Compound  Case  Theory  Distance between the In and F atoms whose bond is broken in the reaction [angstrom]  Mayer bond order of the In–F bond broken in the reaction  Distance between the H and O atoms whose bond is broken in the reaction [angstrom]  Mayer bond order of the H–O bond broken in the reaction  Distance between the In and O atoms that become bonded in the reaction [angstrom]  Mayer bond order for the indium–oxygen bond established in the course of the reaction
InF₃···H₂O₂ precursor complex on the gas-phase protolysis pathway to In(OOH)F₂ + HF  singlet  ωB97X-D3(BJ)  1.97  0.73  0.99  0.91  2.27  0.37